Calculated properties

r2SCAN predicts that intermetallic Eu3Pt2 (R-3) has an average DOS within approximately ±0.4 eV of the Fermi level of 3.649 states/eV per atom, a degree of spin polarisation around EF of 88.61 % and a largest single-site spin moment (m_max) of 6.892 μB.

PBEsol gives VMo3B4 (Pm) an average DOS within approximately ±0.4 eV of the Fermi level of 0.506 states/eV per atom.

HSE06 predicts that a neutral vacant Zr site (next to 1 Bi and 11 Zr) in intermetallic Zr8Bi (I4/mmm) (27-atom simulation cell) has an average DOS within approximately ±0.4 eV of the Fermi level of 0.890 states/eV per atom.

optPBE-vdW gives Y8Zn2In (C2/m) an average DOS within approximately ±0.4 eV of the Fermi level of 0.969 states/eV per atom.

SOGGA gives intermetallic TiTaRuAl5 (P4/mmm) an average DOS within approximately ±0.4 eV of the Fermi level of 0.639 states/eV per atom.

r²SCAN+SOC predicts that neutral Ag on the Bi site in intermetallic Pd6AgBi (P4/mmm) (32-atom simulation cell) has an average DOS within approximately ±0.4 eV of the Fermi level of 0.807 states/eV per atom.

rev-vdW-DF2 predicts that A15 Nb3Ge (Pm-3n) has an average DOS within approximately ±0.4 eV of the Fermi level of 1.118 states/eV per atom.

HSE06 predicts that a neutral vacant Sr site in Sr2Fe2OSe2F2 (I4/mmm) (36-atom simulation cell) has an average DOS within approximately ±0.4 eV of the Fermi level of 0.013 states/eV per atom, a cell spin magnetic moment of 34 μB and a largest single-site spin moment (m_max) of 3.818 μB.